## Li$_{3}$TaSSe$_{3}$ [R3m]
GGA-PBEsol results
volume: 29.2 Å³/atom

## C$_{10}$H$_{8}$Br$_{2}$Cl$_{2}$P$_{2}$Pt [P$\bar{1}$]
HSE06+D3(BJ) results
remark: doubtful
hole mass (harmonic mean over directions): 2.679 m_e

## Ta2GaC [R-3m]
GGA-PBEsol results
density of states within about 0.2 eV of the Fermi level: 0.444 states/eV per atom
mean Fermi velocity: 5.148 10⁵ m/s
shear modulus (Hill average): 72.18 GPa
Young's modulus (Hill average): 193.1 GPa
elastic constant C11: 345.6 GPa
elastic constant C12: 119.9 GPa

## ordered Si$_{0.375}$Ge$_{0.625}$ [P$\bar{4}$3m]
LDA results
remark: without LO-TO splitting
highest zone-center phonon: 404 cm-1

## IrSnTe$_{4}$ [P2/m]
rVV10 results
elastic Debye temperature: 191.8 K

## LaOsAl$_{4}$ [Pmma]
r²SCAN results
formation energy: -0.58 eV/atom

## Ag$_{2}$AlBiO$_{4}$ [P2/m]
GGA-PBEsol results
shear modulus (Hill average): 36.81 GPa
Young's modulus (Hill average): 100.4 GPa
Poisson's ratio (Hill average): 0.364
longitudinal speed of sound in a polycrystal: 4.763 km/s
transverse speed of sound in a polycrystal: 2.203 km/s

## ordered V$_{3}$Sn$_{0.5}$Si$_{0.5}$ [Pm$\bar{3}$]
MS-PBEl results
volume: 14.0 Å³/atom

## TiCr$_{2}$RuC$_{2}$ [P6$_{3}$/mmc]
r²SCAN results
density of states within about 0.4 eV of the Fermi level: 0.770 states/eV per atom

## SrMg2Ir4Si4 [I-42m], -1% uniaxial strain along [100]
mTASK results
density of states within about 0.4 eV of the Fermi level: 0.342 states/eV per atom

## Sr2TcO4 [I4/mmm]
MACE-MPA-0 (machine-learned potential) results
formation energy: -2.42 eV/atom

## Mg5Y3 [I4/mmm], on the lattice of Mg5Sc3
r²SCAN results
mean distance to the nearest neighbour: 3.054 Å
mean distance from the Y site to its first shell of neighbours: 3.276 Å